Compound; Symmetry; Case; Functional; Result
La3Ga4Ge4; Immm, #71; neutral vacant Ga site, Ga-rich chemical potentials; r2SCAN+rVV10; formation energy -0.52 eV
Ag8Ga(BC4N4)7(CN)4; R3, #146; ISPIN = 1; r2SCAN; "density 2.00 g cm⁻³; cohesive energy per atom 5.51 eV/atom"
Al2WO6; P-31m, #162; -; r2SCAN, harmonic; "lowest zone-center optical phonon frequency from r2SCAN (imaginary modes shown as negative) 263 cm^-1; highest zone-centre mode frequency from r²SCAN, neglecting LO–TO splitting 879 cm^-1; lowest wavenumber of the cell-doubling phonons calculated with r2SCAN (negative if imaginary) 107 cm^-1; frequency of the leading phonon instability in r²SCAN (negative, 0 if no mode is unstable) 0 cm^-1; highest r2SCAN phonon frequency 893 cm^-1; average phonon frequency ⟨ω⟩ calculated with r2SCAN 460 cm^-1"
Hf7Re(P2O7)8; P1; -; r2SCAN; "shear modulus 37 GPa; Young's modulus (Y) 76 GPa"